otherwise Br-covered Si(001)-2×1, reaction SiHCl3(g) → SiHCl2* + Cl* (dissociative adsorption) at the two atoms of one dimer (bare Si and bare Si), 2.36 nm² cell by transition-state theory on HSE06-D3(BJ)//r2SCAN+rVV10 with a ωB97M-V cluster correction (remark: r2SCAN+rVV10 missed its lab check on barriers) => log10 of the rate constant in s⁻¹ from the adsorbed state at 800 °C 10.1, log10 of the rate constant in s⁻¹ from the adsorbed state at 1000 °C 10.4